First-principles data

At the DFT-r2SCAN level, Fr₂Ni₂Br₃Cl₃ (space group R3̄m) (keeping the Fr₂Pd₂Br₃Cl₃ lattice) shows a largest local spin magnetic moment μ_spin of 1.667 μ_B.

According to TASK, O (space group P4₂/mnm) (external pressure of 4 GPa) has a largest local spin magnetic moment μ_spin of 0.842 μ_B.

At the DFT-HSE06 level, LiZrCoSi (space group P4̄3m) shows a largest local spin magnetic moment μ_spin of 1.593 μ_B.

At the DFT-r2SCAN level, Sr₂RuAlO₆ (space group Fm3̄m) (remark: not the ground state) shows a largest local spin magnetic moment μ_spin of 1.963 μ_B and a median optical transition energy of 5.369 eV.

At the DFT-HSE06 level, BaYb₂NiO₅ (space group Immm) ([001] axis strained uniaxially by +1.5%) (remark: 4f moments left out) shows a largest local spin magnetic moment μ_spin of 1.702 μ_B, a ΔE vs. the undeformed cell of 1.836 meV/atom and a uniaxial stress σ (positive in tension) of 3.016 GPa.

According to DFT-PBEsol, MgNi₂O₄ (space group I4₁/a) (AFM, alternating (110) planes) has a largest local spin magnetic moment μ_spin of 0.716 μ_B and a total energy relative to the FM-initialised calculation of 17.86 meV per Ni atom.

According to DFT-HSE06, Mg₂CrTaN₄ (space group P2/m) has a largest local spin magnetic moment μ_spin of 2.793 μ_B.

According to DFT-HSE06, CoSnF₆ (space group I4/m) (AFM, alternating (110) planes) has a largest local spin magnetic moment μ_spin of 2.730 μ_B.

According to WC, Sc₃CoIn₂ (space group P4/mmm) (external pressure of 5 GPa) (remark: doubtful) has a largest local spin magnetic moment μ_spin of 0.603 μ_B.

According to M06-SX, Sn₂Cr₃Se₈ (space group C2/m) has a largest local spin magnetic moment μ_spin of 3.369 μ_B.

According to BEEF-vdW, MnI₃ (space group P6₃/mcm) (moments aligned in the same direction) has a largest local spin magnetic moment μ_spin of 3.887 μ_B.

At the LDA+U level, Ag2FeCuP2O8 (space group P-4) (+3% uniaxial strain along [001]) shows a largest local spin magnetic moment μ_spin of 3.747 μ_B.